Cd2ZnS2Se [Imm2, No. 44] by r²SCAN (remark: without LO-TO splitting) => maximum zone-center phonon frequency (no LO-TO splitting) 305 1/cm
MoV2B6 [P6/mmm, No. 191] by HSE (remark: doubtful: it includes the strain energy of another functional's geometry) => formation energy per atom -0.6 eV atom⁻¹
Li4PbSb2 [R-3m, No. 166] by HSE => cell volume per atom 22 Å^3/atom
Sr2YAgSe4 [P2/m] by SevenNet-l3i5 (machine-learned potential) => cell volume per atom 28 Å^3/atom
PbSnSSe [R-3m], -1% biaxial strain in the (0001) plane by GGA-PBEsol => E(ε) − E(0) 1.298 meV/atom, mean in-plane stress σ∥ (positive = tensile) -0.806 GPa
LaFe2C2 [I4/mmm, No. 139], (001) biaxial strain, ε = +4.5% by HSE => cell volume per atom 13 Å^3/atom
ScInS2 [P63/mmc, No. 194] by GGA-PBEsol => elastic tensor component C33 118.5 GPa, elastic tensor component C44 30.17 GPa, isotropic Poisson ratio (VRH) 0.246, polycrystalline longitudinal elastic wave velocity vl 4.767 km s⁻¹, aggregate shear-wave velocity VS 2.768 km s⁻¹, Debye characteristic temperature from elastic data 329.2 K
chalcopyrite BeSiN2 [I-42d], -1% biaxial strain in the (110) plane by r²SCAN => wavenumber of the lowest-lying optical phonon at the Brillouin zone centre (negative if imaginary) 458.9 1/cm, lattice thermal conductivity at 300 K, averaged over x, y and z 187.8 W/m-K, κph(300 K) perpendicular to the c axis 176.9 W/m-K, κph ∥ c at 300 K 209.6 W/m-K, orientation-averaged phonon thermal conductivity at 300 K for isotopically pure material 197.2 W/m-K
BaCu3O4 [Cmmm, No. 65], +4.5% axial strain in the [001] direction by r²SCAN => total magnetic moment per atom 0.1 μB/atom
B5As2Sb3 [Imm2, No. 44] by PET-OMat-S (machine-learned potential) => cell volume per atom 17 Å^3/atom
TaMoB2 [C2] by HSE => electronic density of states near the Fermi level (within about 0.4 eV) 0.290 states/eV per atom
palladium diarsenide (PdAs2) [Pnnm, No. 58] by optB88-vdW => formation energy per atom -0.3 eV atom⁻¹
TaRhCu2 [I-4m2, No. 119] by HSE => theoretical energy gap 0.0 eV
InGeSb [P63mc, No. 186] by PET-MAD-S 1.6 (machine-learned potential) => elastic tensor component C44 23.60 GPa, isotropic Poisson ratio (VRH) 0.261, polycrystalline longitudinal elastic wave velocity vl 2.948 km s⁻¹, aggregate shear-wave velocity VS 1.676 km s⁻¹, Debye characteristic temperature from elastic data 184.4 K
L21 MnPd2In, at 10 gigapascals by HSE => wavenumber of the lowest-lying optical phonon at the Brillouin zone centre (negative if imaginary) 132.8 1/cm
Pt4NbV3 [I4/mmm, No. 139] by optPBE-vdW => electronic density of states near the Fermi level (within about 0.2 eV) 0.759 states/eV per atom
Ag2Zn [Fmmm] by r²SCAN => cell volume per atom 16 Å^3/atom
ZnCd2Se3 [I212121, No. 24] by HSE => enthalpy of mixing ΔH_mix from the P6222 end members ZnSe and CdSe 11.26 meV/atom
MgCdTe2 [P-4m2] by DFT-LDA => theoretical lowest direct band-gap energy E_dir 1.446 eV
SrAgLaIn [P4mm, No. 99] by HSE (remark: doubtful) => Fermi velocity averaged over the Fermi surface 4.065 10⁵ m/s
NbVW [I4mm, No. 107], at the lattice parameters of VCrW by r²SCAN+rVV10 => electronic density of states near the Fermi level (within about 0.2 eV) 0.768 states/eV per atom, Fermi velocity averaged over the Fermi surface 5.902 10⁵ m/s
RbCeS2 [R-3m, No. 166], ε = +2.4% along [1-100], all other strain components zero by r²SCAN => total magnetic moment per atom 0.2 μB/atom
MgRuGa [I4mm] by HISS => cell volume per atom 15 Å^3/atom
W2Pt3 [I4/mmm, No. 139] by r²SCAN => elastic tensor component C33 453.9 GPa, elastic tensor component C44 119.9 GPa, isotropic Poisson ratio (VRH) 0.312, polycrystalline longitudinal elastic wave velocity vl 4.731 km s⁻¹, aggregate shear-wave velocity VS 2.473 km s⁻¹, Debye characteristic temperature from elastic data 331.7 K